HSE gives Cu2Cd Laves phase (P63/mmc) (remark: not checked against measurements) a total Fermi surface area, summed over both spins of 32.8 Å⁻², an average Fermi velocity of 11.7 ×10⁵ m/s and a density of states at the Fermi level of 0.281 states/(eV atom). r²SCAN gives an H atom (neighbours Zn at 1.60 Å (which has 3 O), In at 2.25 Å (4 O); nearest O at 2.44 and 2.56 Å) at interstitial H (charge -1; as H on metal; nearest metals Zn at 1.6 Å, In at 2.3 Å, In at 2.5 Å, Zn at 2.8 Å and In at 3.1 Å) in non-crystalline In-Zn oxide of metal composition In:Zn = 1:2 (remark: such values missed their lab check, which had only other elements; a learned potential made the glass; the structure isn't a minimum in HSE06; usually not the lowest form at this charge; includes a lasting rearrangement of the glass) a ²H quadrupolar coupling constant (C_Q) of 0.047 MHz and a quadrupole asymmetry parameter η of 0.38. r2SCAN-D4//ωB97X-D3(BJ) predicts that the reactant complex of the gas-phase reaction Al(CH3)3 + SiF(OH)(OSiH3)2 → Al(OSiF(OSiH3)2)(CH3)2 + CH4 (singlet; second reactant: a molecular model of a silanol beside a fluoride; surface modeled: silica) (remark: not checked against measurements) has a H − H(separated reactants) at 298 K of -70.2 kJ/mol. transition-state theory on rev-vdW-DF2//r2SCAN+rVV10 gives the reaction SiMe2Cl2 → SiC2H6* + Cl* + Cl* (SiMe2Cl2 = dichlorodimethylsilane) on bare (0001) face of ruthenium (1.01 nm² cell, gas at 10 Pa) (remark: this method missed its lab check on sticking probabilities; with estimated vibrations) a log10 of the net turnover frequency in s⁻¹ at 150 °C, neglecting competing reactions of 1.8, a log10 of the net turnover frequency in s⁻¹ at 250 °C, neglecting competing reactions of 1.5, a log10 of the net turnover frequency in s⁻¹ at 350 °C, neglecting competing reactions of 1.3 and a log10 of the net turnover frequency in s⁻¹ at 450 °C, neglecting competing reactions of 1.1.